Simulation summary

At the hybrid DFT (HSE06) level, an Ag-on-Mg antisite (Ag_Mg) in tetragonal Ag2MgSnS4 (P-42m) shows a (0/-) acceptor level above the valence band of 0.38 eV and a (0/-) acceptor level below the conduction band of 1.22 eV.
At the DD-RSH-CAM level, a vacancy on the Sr sublattice (V_Sr) in orthorhombic Sr2YAlTe5 (Cmc2_1) (site at 0 0.12 0, multiplicity 4, Wyckoff letter a) (remark: further charges may be stable) shows a (2+/0) transition level above the valence band of 0.34 eV, a (2+/0) transition level below the conduction band of 1.67 eV, a (0/2-) transition level above the valence band of 0.62 eV and a (0/2-) transition level below the conduction band of 1.38 eV.
According to PBE0, a pair made of a C atom occupying an Al lattice site and a Zr atom occupying an Al lattice site (C_Al–Zr_Al) in corundum (Al2O3) (remark: C_Al–Zr_Al(-2) has rearranged away from the named sites; the host may rearrange around C_Al–Zr_Al(-2); C_Al–Zr_Al(-3) has rearranged away from the named sites; the host may rearrange around C_Al–Zr_Al(-3)) has a (2-/3-) triple acceptor level above the valence band of 6.28 eV.
According to PBE0, a pair made of a Ga atom occupying a Hf lattice site and a W atom occupying a Hf lattice site (Ga_Hf–W_Hf) in monoclinic ordered Hf0.5Zr0.5O2 (Pc) (long-range-ordered alloy) (remark: some electrons of Ga_Hf–W_Hf(-4) may be the host's own; a level of Ga_Hf–W_Hf may be missing) has a (2-/4-) transition level above the valence band of 5.53 eV.